inward transport of S at the Si-terminated C49-TiSi₂(021) surface, axes a < c < b, 1.2 S atoms/nm², from its most stable site up to 2.37 Å deep to that 2.37 to 4.73 Å deep by rev-vdW-DF2 + harmonic transition-state theory (remark: not checked against measurements; the real surface would probably be partly covered by its own adatoms; a host atom moved far off its site; metastable, as a structure with a displaced host atom lies over 1 eV lower) → decadic logarithm of the 200 °C rate coefficient in s⁻¹ -17.7, decadic logarithm of the 300 °C rate coefficient in s⁻¹ -12.4, decadic logarithm of the 400 °C rate coefficient in s⁻¹ -8.7
MoO₂Cl₂(ads) → MoO₂Cl(ads) + Cl(ads) on Mo₃Si(110) (Si termination, Mo precoverage 17.7 nm⁻²), simulation cell of 1.35 nm² in the surface plane by harmonic transition-state theory on optB88-vdW//rev-vdW-DF2 (remark: the same calculation in rev-vdW-DF2 missed its lab check on clean surfaces' barriers; may be too fast, as any rise to the separated fragments isn't counted) → log10 of the reactive sticking coefficient at 300 °C 0.0
a-InGaZnO₄ model prepared by cooling at 3 K/ps, O atom (bonded to 1 In, 1 Ga and 2 Zn; 3.03 Å from the defect) at an O vacancy with one H 2.2 Å away (charge -1; as H on metal; the missing O was bonded to 2 Ga and 1 Zn; the metals nearest to the vacant site are Ga at 1.6 Å, Ga at 1.6 Å, Zn at 2.1 Å, Ga at 3.2 Å and Zn at 3.4 Å) by r2SCAN (remark: such values missed their lab check; a learned potential made the glass; metals trap two of the electrons, and in HSE06 such forms are almost never as stable as charge +1) → ¹⁷O C_Q 2.29 MHz, electric-field-gradient (EFG) asymmetry η 0.59
gaseous AlCl2(OMe), name: dichloro(methoxo)aluminium by binary-encounter-Bethe (BEB) theory on G0W0 levels//ωB97X-D3(BJ) (remark: not checked against measurements) → total electron impact ionisation cross-section at 12 eV 0.0582 Å², total electron impact ionisation cross-section at 15 eV 1.49 Å², total electron impact ionisation cross-section at 20 eV 4.75 Å², total electron impact ionisation cross-section at 30 eV 9.30 Å², total electron impact ionisation cross-section at 50 eV 13.0 Å², total electron impact ionisation cross-section at 70 eV 13.7 Å²
fully passivated Si(100)-2×1 with one OH on each dimer atom along one side of the row and one H on each along the other, band of the Mo-O stretch of O bonded to Mo and Si (mixed with the Si-O stretch of O bonded to Mo and Si; one mode per cell) at the reacting site after the step O-H* + MoO2Cl2 → O-MoO2Cl* + HCl, lateral cell size 1.2 nm² by rev-vdW-DF2 (remark: not checked against measurements; the product may have lower forms) → infrared intensity per cell for polarization perpendicular to the surface 0.0 km/mol
clean (101̄0)-oriented AlN surface, intact adsorbed Hf(NEtMe)4, 0.59 nm⁻² coverage by r²SCAN on r²SCAN+rVV10 geometries (remark: partly dissociated, with a bond stretched by over 18%; at best metastable, as a reacted form is lower) → ΔVL on adsorption with respect to the adsorbate-free substrate -0.93 eV
clean Ta(110), ordered monolayer of the alkyne C14H26 (R-C≡CH → RCC* + ½ H2, R = dodecyl), 5.21 × 10¹⁴ molecules/cm², 2 per cell by rev-vdW-DF2 (remark: this kind of calculation missed its lab check; such changes were mostly too negative) → change in work function after coating (Δφ) -0.94 eV
Al₂O₃ on InP(001) with In termination, O atom (bonded to 2 Al at 1.76 Å and 1 In at 2.15 Å; 4.3 Å from the defect's centre; 1.3 Å into the amorphous Al2O3 from the interface) at an In dangling bond (backed by two P and one O) (charge 0; spin moment 1 μB; 0.4 Å into the InP from the interface) in a stack by PBEsol ΔSCF on HSE06 geometries (remark: atoms' shifts narrowly missed their lab check; one small model of the interface; the mean of any spin-split line) → core-level shift (CLS) of O 1s from its mean binding energy inside the pristine (defect-free) amorphous Al₂O₃ -0.28 eV
amorphous oxide of In and Zn in the atomic ratio 1:2, Zn atom (bonded to 4 O; 3.97 Å from the defect) at an O vacancy holding one H (charge +1; as H on metal; the missing O was bonded to 4 Zn; nearest metals Zn at 1.8 Å, Zn at 1.8 Å, Zn at 2.0 Å, Zn at 2.4 Å and Zn at 3.1 Å) by r2SCAN (remark: not checked against measurements; a learned potential made the glass; without the cell's charged background, about 0.2 eV higher per unit of positive charge; with the core hole its sign may differ) → Zn 1s binding energy shift in the initial-state approximation, relative to the Zn mean in the pristine film -0.06 eV, initial-state zinc 1s core-electron binding energy minus that of the same atom without the defect -0.01 eV
amorphous In-Ga-Zn oxide (In:Ga:Zn = 1:3:2), H atom (of a hydroxyl; nearest O at 0.969 and 2.82 Å; its O has Ga at 1.86 Å (which has 4 O), Zn at 2.07 Å (5 O)) at interstitial H (charge -1; as a hydroxyl; nearest metals Ga at 2.3 Å, Zn at 2.5 Å, Zn at 3.0 Å, In at 3.2 Å and Zn at 3.4 Å) by HSE06 on r²SCAN geometries (remark: such values missed their lab check, which had only other elements; a learned potential made the glass; metals trap two of the electrons, and in HSE06 such forms are almost never as stable as charge +1) → ²H quadrupole coupling constant C_Q 0.294 MHz, electric-field-gradient (EFG) asymmetry η 0.09
Zr segregated at the Σ7 (321)[1̄11] symmetric tilt grain boundary in fcc Cu, 0.96 nm² per solute atom by r2SCAN (remark: not checked against measurements) → FS segregation energy with the solute in its most stable site on either fracture surface, substitutional site in bulk Cu as zero (negative = bound) -0.47 eV
a-SiO₂ (1.4 free OH nm⁻²), etch step (*O)3Si(OH) + HCl(g) → (*O)2SiCl(OH) + *OH (HCl breaking the Si-O back bond), surface Si with pre-reaction bonds to O of 1.62, 1.63, 1.65 and 1.66 Å, of which the 1.66 Å one breaks, lateral cell area 1.45 nm² by HSE06-D3(BJ)//r²SCAN+rVV10 (remark: not checked against measurements; one patch of a glass that a learned potential made; one site of one small amorphous model; the surface is metastable, as it has a lower form) → E_ads of the reactant (negative if bound) -0.39 eV, product energy minus the sum of the isolated reactant energies -1.47 eV
monoclinic ZrO2 (P21/c), La on Zr's site next to N on O's site, charge +1, spin 1/2, on the O site with 3 Zr at a mean 2.09 Å, about C1 symmetry, nucleus: Zr with 6 O at 2.06 to 2.29 Å and 1 N at 2.31 Å, 2.31 Å from the atom with the most spin by DD-PBE0 on HSE06 geometries (remark: the isotropic part is numerically unsure by about 3 MHz; the isotropic part lacks core polarization) → ⁹¹Zr isotropic hyperfine coupling constant 9.40 MHz
cubic perovskite SrTiO₃, Au on the Ti site by r²SCAN with HSE06 band edges (remark: spin-orbit coupling matters here, and is left out; less sure for a partly filled d or f shell; the host's gap is unsure) → ε(-3/-1) − Ev 2.53 eV, Ec − ε(-3/-1) 0.80 eV
cubic BAs (F-43m), interstitial Au, in the lowest form on its migration path by r2SCAN (remark: not checked against measurements) → relaxation volume (charge state +1, electron reservoir at the VBM) 27.7 Å3, V_rel (q = +1, EF = CBM) 26.5 Å3
single Cl atom on CoAl(110) (Al/Co termination) with 14.3 preadsorbed Al per nm², simulation cell of 0.91 nm² in the surface plane by r²SCAN+rVV10//rev-vdW-DF2 (remark: the same calculation in rev-vdW-DF2 missed its lab check on clean surfaces; the slab's lower magnetic state isn't used) → adsorbate binding energy (negative = attractive) -4.30 eV, weakening of adsorption relative to the clean surface (positive if weaker) -0.31 eV